DFT results

We ran LDA on BaCeO3 perovskite (stress-free Pnma structure, pseudocubic axes a ≤ b ≤ c, single domain, 0 K, constant strain) and found that its minimum eigenvalue of the total (electronic + ionic) dielectric tensor is 24.1, its intermediate principal component of the diagonalized static dielectric tensor is 26.1 and its max. principal static k-value is 26.2.

When a hydroxyl's O at interstitial H (charge +1) in amorphous In-Ga-Zn-O (In:Ga:Zn = 1:2:1) is calculated with LAK with a full core hole on r2SCAN geometries (remark: such values missed their lab check; a learned potential made the glass; some sites include a lasting rearrangement of the glass), the mean of 15 site-resolved O K-edge NEXAFS onsets (threshold of 0.25 Mb, spectra broadened by 1 eV and calibrated to the experimental peak of ZnO) is 533.69 eV, the onset energy E_onset of the O K absorption edge at 0.25 Mb (smallest of 15 site values, 1 eV broadening, calibrated against the measured ZnO peak) is 532.90 eV, the onset energy E_onset of the O K absorption edge at 0.25 Mb (largest of 15 site values, 1 eV broadening, calibrated against the measured ZnO peak) is 534.27 eV, the 1σ(E_onset) for O K-edge absorption over 15 sites is 0.44 eV, the site-averaged O K-edge XANES centroid (15 sites, range 528–548 eV, broadening 1 eV, aligned to the experimental ZnO peak) is 539.46 eV and the center of gravity of the O K-edge absorption spectrum between 528 and 548 eV (broadened by 1 eV, calibrated against the measured peak of ZnO, lowest of 15 sites) is 538.95 eV.

We ran LDA on r2SCAN+rVV10 geometries on an unsupported 8-cation-layer (101) slab cleaved from ferroelectric o-HfO2 (Pca21) (polar axis ∥ c, 1 O_ads (peroxide)/36 Å² on each face) (remark: not checked against measurements; includes the effect of the field from its faces' net charge; it may have no barrier to the lower form; only metastable) and found that its slab energy in excess of the bulk crystal and free O2 at 0 K, divided by the total area of both surfaces is 1.992 J/m2, its excess energy over the bulk monoclinic (P21/c) polymorph and free O2 molecules at 0 K is 614.1 meV per cation and its energy to add oxygen from O2 to the adsorbate-free film as peroxide, per added atom (negative if downhill) is -0.487 eV.

We ran HISS on a defect pair of a vacant Ga site and a H interstitial defect in InGaZnO4 [P2/m, no. 10] (ordered cation arrangement, net magnetization 1 μB (q = -1), 0 μB (q = -2)) (remark: one charge is never the lowest (negative U); from an extrapolated curve; such barriers missed their lab check, and real ones can be far lower) and found that its ΔEb for hole capture, q = -2 (classical, from potential energy curves along the configuration coordinate) is 0.17 eV.